Simulation summary

r2SCAN meta-GGA gives CsRb₂Bi₂Ta₃O₁₂ [R3̄m] a net magnetic moment μ of 0.00 μB per atom. r2SCAN meta-GGA predicts that MgZn₄Al₆TiO₁₆ [R3̄m] has a net magnetic moment μ of 0.00 μB per atom. RPBE gives the (001) surface of Pd2IrAsTe2 [Pnma] (slab: large) an E_ads(H) from RPBE of -0.13 eV, an E_ads(S) from RPBE of 0.08 eV and a hydrogen adsorption energy minus sulfur adsorption energy calculated with the RPBE functional of -0.21 eV. the study of doping limits (r²SCAN, against HSE06's band edges) predicts that Ba₃Tl₂P₄ [C2/c] has a p-type dopability limit above the valence band edge of 0.11 eV. RPBE predicts that the (01-18) surface of CaZr3C2N2 [R-3m] has an E_ads(N) from RPBE of -0.45 eV. r2SCAN meta-GGA gives the BaNi₂P₄(112̄2) surface [P6₂22] (without spin polarization) a work function φ of 3.71 eV. r²SCAN+rVV10 predicts that RbKBa3Hf2O5ClF5 [P4/nmm] has a crystal density of 5.82 g cm⁻³ and a cohesive energy of 5.94 eV atom⁻¹. r²SCAN0 predicts that KZn₇Pd₇NbF₄₈ [P1] has an atomic volume of 12.5 Å³ per atom. r²SCAN+rVV10 predicts that the (210) surface of CsVO2Cl2 [Pnma] has a γ_surf of 0.17 J/m2. HSE06 hybrid DFT gives In₂Se₅ [Cc] a theoretical bandgap energy of 1.89 eV. HSE06, as a correction to r²SCAN+rVV10 gives the KMg₄SbTe₃(0001) surface [P3̄m1] (remark: about 0.4 eV less on a face of like energy) an E_vac − E_VBM (HSE06) of 2.09 eV and an electron affinity χ calculated with HSE06 of 0.33 eV. r²SCAN+rVV10 predicts that GdVSb₁₇As₅S₃₆ [P1] has a crystal density of 4.41 g cm⁻³, a decomposition energy ΔEd (compound minus competing phases) of 30 meV/atom and a cohesive energy of 3.43 eV atom⁻¹. r²SCANh predicts that Mg₆Nb₅O₁₇(PO₄) [P1] has a net magnetic moment μ of 0.00 μB per atom. r²SCAN+U predicts that AgCo₇Au₈O₁₆ [P3̄m1] has an atomic volume of 11.3 Å³ per atom. r2SCAN meta-GGA gives a neutral O vacancy in cubic perovskite strontium metagermanate a M_tot(with vacancy) − M_tot(pristine) of 0.00 μ_B. r2SCAN meta-GGA predicts that Ag₂HgSiS₄ [I4̄2m] has a donor level depth EC − ED (hydrogenic model) of 18.1 meV, a donor Bohr radius of 31.1 angstrom and a static relative permittivity εr screening a point charge of 13.0. r²SCAN+U+rVV10 gives HfTaMoO6 [P21/c] a net magnetic moment μ of 0.00 μB per atom. r2SCAN meta-GGA predicts that ThCoGeN [P4/nmm] has an atomic volume of 17.4 Å³ per atom. r²SCAN+rVV10 gives LiBe₆I₁₃ [R3̄] a crystal density of 4.53 g cm⁻³ and a cohesive energy of 2.83 eV atom⁻¹. HSE06 hybrid DFT predicts that InPO4 [Pnma] (carriers: electrons) has a minimum direct CB1–CB2 splitting near the CBM (HSE06, up to 5 eV) of 1.76 eV. r2SCAN meta-GGA predicts that the (110) surface of Co2AlSi3 [Pn-3m] (no spin) has a γ_surf of 1.88 J/m2. r²SCAN+rVV10 gives GeSi2O6 [Pnma] an interband spacing to the next-higher band at the electron band edge of 0.33 eV, a minimum splitting between the top two valence bands near the VBM of 0.00 eV, a lowest hole effective mass in any crystal direction of 1.22 mₑ, an energy separation between the VBM and the opposite-spin valence band edge of 0.00 eV and an energy separation between the highest and second-highest valence bands at the VBM k-point of 0.00 eV. r²SCAN+U predicts that Na₃Al₂V₃O₁₂ [Ia3̄d] has an enthalpy of formation of -2.65 eV atom⁻¹. r2SCAN meta-GGA predicts that the IrCuGa₃(101̄0) surface [P3m1] has a γ_surf of 1.02 J/m2. r2SCAN meta-GGA predicts that the KBaAlMoO₆(100) surface [F4̄3m] (remark: may be polar) has a γ_surf of 1.06 J/m2. DFT (PBEsol) gives Hf₃TaWSi₃N [P3̄1m] an enthalpy of formation of -1.04 eV atom⁻¹. r2SCAN meta-GGA gives Ti9Pb2C6 [P-31m] an enthalpy of formation of -0.79 eV atom⁻¹. r²SCAN+rVV10 predicts that O3-NaScO₂ has a net magnetic moment μ of 0.00 μB per atom. r2SCAN meta-GGA predicts that Fe₆BAs₂ [P6̄2m] (remark: the magnetic order is undecided) has a net magnetic moment μ of 1.58 μB per atom. r²SCAN+rVV10 predicts that B₂SO₆ [Ibam] has a G of 56 GPa and an elastic modulus of 138 GPa. r²SCAN+U predicts that PbCu₄Co₆Mn₂O₁₆ [C2/m] (remark: with spin-orbit coupling) has a decomposition energy ΔEd (compound minus competing phases) of 54 meV/atom. r2SCAN meta-GGA predicts that Co₃Zn₄ [I4/mmm] has an enthalpy of formation of 0.00 eV atom⁻¹.